Simulation summary

When the H interstitial in FeB4O7 (#43) is calculated with r2SCAN+U, the binding energy of one added H atom is -2.44 eV, the volume that one added H atom takes up is 6.2 Å³ and the change of the cell's net moment with one H atom added is -1 μB.
When CsCa23Zr3TaO32 (#42) is calculated with r2SCAN0, the magnetic moment is 0.00 μB/atom.
Experiment gives RbTi2(PO4)3 (R-3c) a bulk modulus of 104 GPa (single crystal, high-pressure single-crystal XRD). When RbTi2(PO4)3 (#198) is calculated with DFT-r2SCAN, the bulk modulus is 110 GPa.
When CsNdSe2 (#194) is calculated with DFT-HSE06 (remark: 4f levels left out), the calculated band gap is 2.63 eV.
We ran DFT-r2SCAN on CaTbGe3 (#59) and found that its density is 6.13 g/cm³ and its states at Fermi level is 0.26 per eV per atom.
We ran DFT-PBEsol on TaWAu (#129) and found that its magnetic moment is 0.00 μB/atom.
We ran the study of a defect (r2SCAN+rVV10, against HSE06's band edges, with one trapped carrier's self-interaction removed) on Al at the Sn position in CaSnN2 (#166) and found that its defect's formation energy in mid-gap, under the growth that favours it is 1.41 eV.
When KHg4InGa4Se6S6 (#1) is calculated with DFT-r2SCAN, the formation energy is -0.65 eV/atom.
When Sc4Bi2O (#139) is calculated with DFT-r2SCAN, the shear modulus is 40 GPa and the Young's modulus is 102 GPa.
We ran DFT-r2SCAN on Ca2MgScAlSiO8 (#11) and found that its shear modulus is 60 GPa and its Young's modulus is 154 GPa.
When the (100) surface of spinel CdGa2O4 (Fd-3m) is calculated with DFT-r2SCAN (remark: may be polar), the surface energy is 1.61 J/m2.
We ran the study of a defect (r2SCAN, against HSE06's band edges) on the H interstitial in Cu3Cd2Zn2Al3Te8Se2 (#5) and found that its defect's formation energy in mid-gap, under the growth that favours it is 1.54 eV.
We ran r2SCAN+rVV10 on a (11-23)-oriented TbYB4 surface (#191) and found that its work function is 3.01 eV.
We ran DFT-HSE06 on Ti2TaO5N (#109) and found that its formation energy is -2.77 eV/atom.
We ran DFT-HSE06 on Ge2(CN2)3 (R-3c) and found that its calculated band gap is 4.02 eV.
We ran DFT-r2SCAN on a (0001)-oriented Ni3Ga3Ge2 surface (#160) (non-spin-polarized) and found that its surface energy is 0.99 J/m2.
When Ti2Sn (#194) is calculated with DFT-r2SCAN, the calculated band gap is 0.00 eV.
When a neutral O vacancy in BeCo3Al8O16 (#186) is calculated with r2SCAN+U, the change of the net moment by a vacancy is 0.00 μB.
When MnVW4Se12 (P1) is calculated with r2SCAN+rVV10, the calculated band gap is 0.00 eV.
When Na3As (P63/mmc) is measured, the formation enthalpy is -205.02 kJ/mol (single crystal, 298.15 K). We ran r2SCAN+rVV10 on sodium arsenide (Na3As) (#176) and found that its formation energy is -0.47 eV/atom.
As measured, CdGeAs2 (I-42d) has a formation enthalpy of -64.8 kJ/mol. We ran DFT-r2SCAN on CdGeAs2 (Pmc21) and found that its formation energy is -0.11 eV/atom.
We ran DFT-r2SCAN on SrIr2BeB (#107) and found that its magnetic moment is 0.00 μB/atom.
When Mn2Os3Si (#71) is calculated with DFT-r2SCAN, the density is 15.00 g/cm³, the energy above competing phases is 4 meV/atom, the cohesive energy is 6.12 eV/atom and the states at Fermi level is 0.46 per eV per atom.
When Co2AlB2 (#47) is calculated with DFT-r2SCAN, the density is 6.21 g/cm³, the energy above competing phases is 126 meV/atom, the cohesive energy is 5.29 eV/atom and the states at Fermi level is 0.36 per eV per atom.